Calculated properties

At the r2SCAN-D4/SMD//B3LYP-D4 level, the aqueous cleavage of the Si-P bond of Si(OH)3-PH2 (a cluster model of phosphorus-doped silicon) by HF (1 M etchant, 3 more waters treated explicitly, associative channel) (remark: this method missed its lab check; the change with temperature is unreliable) shows a log10 of the Eyring rate per bond in s⁻¹ (80 °C, 1 mol/L of etchant) of 3.1. At the r2SCAN level, an O atom (bonded to 2 Ga and 1 Zn; 3.30 Å from the defect) at interstitial H (charge +1; as a hydroxyl; nearest metals Ga at 2.3 Å, Zn at 2.4 Å, Ga at 2.5 Å, Ga at 2.5 Å and Zn at 2.6 Å) in amorphous GaZnO_x (Ga/Zn = 2/1) (remark: not checked against measurements; a learned potential made the glass; without the cell's charged background, about 0.2 eV higher per unit of positive charge; with the core hole its sign may differ) shows an initial-state O 1s binding-energy shift (relative to its element's mean in the defect-free film) of -0.04 eV and an initial-state O 1s binding-energy shift (relative to the same atom without the defect) of 0.26 eV.